[DD-PBE0 on HSE06 geometries] baddeleyite-type HfO2, complex of S at the O position and Ti at the Hf position, charge -1, spin 1/2, on the O site with 3 Hf at a mean 2.08 Å, about C1 symmetry, nucleus: Hf with 7 O at 2.04 to 2.25 Å, 3.24 Å from the atom with the most spin: spin density integrated over the atom's Voronoi cell = 0.003 electrons
[r²SCAN on HSE06 geometries] 4H-SiC (P63mc), Al on Si's site next to C on Si's site, 4H polytype, charge 0, spin 1/2, on the quasi-cubic site of Si and the quasi-cubic site of Si, about C1 symmetry, nucleus: C with 1 C at 1.68 Å and 3 Si at 1.93 to 1.94 Å, 2.6 Å from the atom with the most spin: spin density integrated over the atom's Voronoi cell = 0.052 electrons
[r²SCAN on HSE06 geometries] HfZrO4 (Pc), complex of Al at the Zr position and Al at the Zr position, polar orthorhombic phase, Hf and Zr in alternate (001) planes, charge -1, spin 1/2, about C1 symmetry, nucleus: Hf with 7 O at 2.03 to 2.32 Å, 2.21 Å from the atom with the most spin (remark: this charge is never the stable one): spin density integrated over the atom's Voronoi cell = -0.007 electrons
[PBEsol on HSE06 geometries] Si, complex of substitutional Au and interstitial vanadium, charge -1, spin 3/2, about C3v symmetry, nucleus: Si with 4 Si at 2.35 to 2.36 Å, 6.09 Å from the atom with the most spin, mean of 6 alike (remark: sensitive to the k-mesh): spin density integrated over the atom's Voronoi cell = -0.002 electrons